rigid-ion Morse (force field) gives Mg2Zn3O5 (I-4m2) a Voigt–Reuss–Hill shear modulus of 34.59 GPa, an E$_{VRH}$ of 95.79 GPa, a single-crystal elastic constant C11 of 207.4 GPa, a single-crystal elastic constant C12 of 78.58 GPa, a single-crystal elastic constant C13 of 129.6 GPa and a single-crystal elastic constant C33 of 156.3 GPa. PET-OMat-S (machine-learned potential) gives hexagonal MgCuGa (#189) a Voigt–Reuss–Hill shear modulus of 24.84 GPa, an E$_{VRH}$ of 66.88 GPa, a single-crystal elastic constant C11 of 101.4 GPa, a single-crystal elastic constant C12 of 54.45 GPa, a single-crystal elastic constant C13 of 62.47 GPa and a single-crystal elastic constant C33 of 90.80 GPa. MACE-MPA-0 (machine-learned potential) gives orthorhombic VAg$_2$ (#63) (remark: not the ground state) a Voigt–Reuss–Hill shear modulus of 34.15 GPa, an E$_{VRH}$ of 90.37 GPa, an isotropic Poisson ratio (VRH) of 0.323, a longitudinal acoustic velocity (polycrystalline average) of 3.876 km s⁻¹, a shear sound speed (polycrystalline) of 1.981 km s⁻¹ and a Debye temperature from elastic constants of 257.2 K. PBEsol predicts that cubic MgHfF$_6$ (#225) has a Voigt–Reuss–Hill shear modulus of 38.00 GPa, an E$_{VRH}$ of 98.13 GPa, a single-crystal elastic constant C11 of 192.4 GPa, a single-crystal elastic constant C12 of 21.33 GPa and a single-crystal elastic constant C44 of 20.52 GPa. PBEsol gives trigonal InGaPBi (#156) a Voigt–Reuss–Hill shear modulus of 23.96 GPa, an E$_{VRH}$ of 62.27 GPa, a single-crystal elastic constant C11 of 86.79 GPa, a single-crystal elastic constant C12 of 40.64 GPa, a single-crystal elastic constant C13 of 25.90 GPa and a single-crystal elastic constant C33 of 108.3 GPa. SevenNet-l3i5 (machine-learned potential) predicts that rhombohedral GdScO$_2$ (#166) has a Voigt–Reuss–Hill shear modulus of 36.68 GPa, an E$_{VRH}$ of 96.81 GPa, a single-crystal elastic constant C11 of 144.7 GPa, a single-crystal elastic constant C12 of 64.95 GPa, a single-crystal elastic constant C13 of 53.31 GPa and a single-crystal elastic constant C33 of 172.8 GPa. MACE-MPA-0 (machine-learned potential) predicts that cubic TiMnIrSn (#216) has a Voigt–Reuss–Hill shear modulus of 44.83 GPa, an E$_{VRH}$ of 121.7 GPa, a single-crystal elastic constant C11 of 156.3 GPa, a single-crystal elastic constant C12 of 134.3 GPa, a single-crystal elastic constant C44 of 102.6 GPa and an isotropic Poisson ratio (VRH) of 0.357. PET-OMat-S (machine-learned potential) predicts that tetragonal MgV$_2$Rh$_3$ (#123) has a Voigt–Reuss–Hill shear modulus of 70.46 GPa, an E$_{VRH}$ of 183.1 GPa, a single-crystal elastic constant C11 of 250.6 GPa, a single-crystal elastic constant C12 of 86.78 GPa, a single-crystal elastic constant C13 of 120.7 GPa and a single-crystal elastic constant C33 of 210.4 GPa. PET-OMat-S (machine-learned potential) predicts that trigonal MoTa$_2$W$_3$ (#164) has a Voigt–Reuss–Hill shear modulus of 92.35 GPa, an E$_{VRH}$ of 247.0 GPa, a single-crystal elastic constant C11 of 374.4 GPa, a single-crystal elastic constant C12 of 190.7 GPa, a single-crystal elastic constant C13 of 197.7 GPa and a single-crystal elastic constant C33 of 360.7 GPa. PET-OMat-S (machine-learned potential) gives hexagonal LaPdTe (#187) a Voigt–Reuss–Hill shear modulus of 32.64 GPa, an E$_{VRH}$ of 85.74 GPa, a single-crystal elastic constant C11 of 136.9 GPa, a single-crystal elastic constant C12 of 81.34 GPa, a single-crystal elastic constant C13 of 45.12 GPa and a single-crystal elastic constant C33 of 97.01 GPa. PET-OMAD-S (machine-learned potential) gives orthorhombic CuSbSe (#62) a Voigt–Reuss–Hill shear modulus of 21.27 GPa, an E$_{VRH}$ of 56.69 GPa, an isotropic Poisson ratio (VRH) of 0.332, a longitudinal acoustic velocity (polycrystalline average) of 3.736 km s⁻¹, a shear sound speed (polycrystalline) of 1.872 km s⁻¹ and a Debye temperature from elastic constants of 216.4 K. PBEsol predicts that trigonal Ba$_3$TiZr$_2$O$_9$ (#164) has a Voigt–Reuss–Hill shear modulus of 102.0 GPa, an E$_{VRH}$ of 254.4 GPa, a single-crystal elastic constant C11 of 301.3 GPa, a single-crystal elastic constant C12 of 99.42 GPa and a single-crystal elastic constant C13 of 104.1 GPa. PET-OMat-S (machine-learned potential) gives stannite Ag$_2$ZnSnTe$_4$ a Voigt–Reuss–Hill shear modulus of 13.80 GPa, an E$_{VRH}$ of 36.88 GPa, a single-crystal elastic constant C11 of 47.70 GPa, a single-crystal elastic constant C12 of 32.34 GPa, a single-crystal elastic constant C13 of 31.68 GPa and a single-crystal elastic constant C33 of 50.92 GPa. r2SCAN predicts that cubic Ba$_2$TiPtO$_6$ (#225) has a Voigt–Reuss–Hill shear modulus of 97.72 GPa, an E$_{VRH}$ of 248.1 GPa, a single-crystal elastic constant C11 of 307.7 GPa, a single-crystal elastic constant C12 of 115.2 GPa and a single-crystal elastic constant C44 of 98.70 GPa. SevenNet-0 (machine-learned potential) gives orthorhombic Mn$_3$CoB$_2$ (#42) a Voigt–Reuss–Hill shear modulus of 90.76 GPa, an E$_{VRH}$ of 238.6 GPa, a frequency of the highest optical mode at Γ in the computed cell of 558.7 1/cm, an isotropic Poisson ratio (VRH) of 0.315, a longitudinal acoustic velocity (polycrystalline average) of 6.630 km s⁻¹ and a shear sound speed (polycrystalline) of 3.449 km s⁻¹. MACE-MPA-0 (machine-learned potential) gives orthorhombic SbInO$_3$ (#62) a Voigt–Reuss–Hill shear modulus of 47.94 GPa, an E$_{VRH}$ of 125.4 GPa, a frequency of the highest optical mode at Γ in the computed cell of 546.3 1/cm, an isotropic Poisson ratio (VRH) of 0.308, a longitudinal acoustic velocity (polycrystalline average) of 5.053 km s⁻¹ and a shear sound speed (polycrystalline) of 2.661 km s⁻¹.